1. antipolar orthorhombic (Pbca) ZrO2 with Y on 12.5% of the cation sites and compensating vacancies on 3.12% of the O sites, clamped to the polar phase's (111) plane at +2% biaxial strain, in its own lowest orientation, one quasi-random Zr28Y4O62 cell: r²SCAN+rVV10 mean net Bader charge of Y 2.25 e, mean net Bader charge of Zr 2.68 e, mean net Bader charge of O -1.36 e
2. yttrium- and tungsten-codoped Hf0.5Zr0.5O2, space group Pbcn (No. 60), cation-site fractions 6.25% Y and 3.12% W, fully relaxed, single Zr15Hf14Y2WO64 SQS: r²SCAN+rVV10 mean net Bader charge of Y 2.26 e, mean net Bader charge of Hf 2.73 e, mean net Bader charge of Zr 2.70 e, mean net Bader charge of W 3.17 e, mean net Bader charge of O -1.35 e